Computed values

| formula | space group | system | theory | remark | result |
|---|---|---|---|---|---|
| α-Al2O3 | - | (Y_Al–Va_O) defect complex, charge -1, spin 1/2, about C1 symmetry, nucleus: Al with 5 O at 1.87 to 2.05 Å, 3.03 Å from the atom with the most spin | r2SCAN on HSE06 geometries | - | quadrupole coupling constant CQ(²⁷Al) -5.48 MHz; local spin population from Voronoi analysis -0.024 electrons |
| wurtzite ZnO | P6_3mc, No. 186 | (Al_Zn–Cu_Zn) defect complex, charge +1, spin 1/2, about Cs symmetry, nucleus: Al with 4 O at 1.77 to 1.79 Å, part of the defect, 3.28 Å from the atom with the most spin | PBEsol on HSE06 geometries | - | quadrupole coupling constant CQ(²⁷Al) -0.70 MHz; local spin population from Voronoi analysis 0.000 electrons |
| wurtzite AlN | P6_3mc, No. 186 | (S_N–Va_Al) defect complex, charge 0, spin 1, about Cs symmetry, nucleus: Al with 4 N at 1.87 to 1.89 Å, 1.88 Å from the atom with the most spin, mean of 2 alike | DD-PBE0 on HSE06 geometries | - | quadrupole coupling constant CQ(²⁷Al) 3.28 MHz; local spin population from Voronoi analysis 0.002 electrons |
| bixbyite In2O3 | Ia-3 | Al on In's site next to Mo on In's site, charge +1, spin 1, on the In site with 6 O at a mean 2.18 Å and the In site with 6 O at a mean 2.19 Å, about C1 symmetry, nucleus: Al with 6 O at 1.94 to 2.15 Å, part of the defect, 3.3 Å from the atom with the most spin | PBEsol on HSE06 geometries | not a gapped ground state in this method | quadrupole coupling constant CQ(²⁷Al) 4.83 MHz; local spin population from Voronoi analysis 0.009 electrons |
| α-quartz GeO2 | P3_121, No. 152 | (Al_Ge–Y_Ge) defect complex, charge -1, spin 1/2, about C1 symmetry, nucleus: Al with 4 O at 1.72 to 1.81 Å, part of the defect, 1.81 Å from the atom with the most spin | PBEsol on HSE06 geometries | - | quadrupole coupling constant CQ(²⁷Al) 10.9 MHz; local spin population from Voronoi analysis -0.009 electrons |
| tetragonal rutile SnO2 | - | (Al_Sn–Al_Sn) defect complex, charge -1, spin 1/2, about Cs symmetry, nucleus: Al with 6 O at 1.89 to 2.11 Å, part of the defect, 2.11 Å from the atom with the most spin | DFT-HSE06 | - | quadrupole coupling constant CQ(²⁷Al) -3.49 MHz; quadrupole asymmetry parameter 0.77; local spin population from Voronoi analysis -0.007 electrons; l = 0 projected spin population in the atom's PAW sphere -0.002 electrons; p-orbital spin population in the atom's PAW sphere -0.003 electrons; atomic d spin population ρd (PAW sphere) -0.001 electrons |
| hafnon (HfSiO4) | - | (Al_Si–Ti_Hf) defect complex, charge 0, spin 1/2, about Cs symmetry, nucleus: Al with 4 O at 1.70 to 1.83 Å, part of the defect, 1.83 Å from the atom with the most spin | PBEsol on HSE06 geometries | the sign means little, as η is near 1 | quadrupole coupling constant CQ(²⁷Al) 10.9 MHz |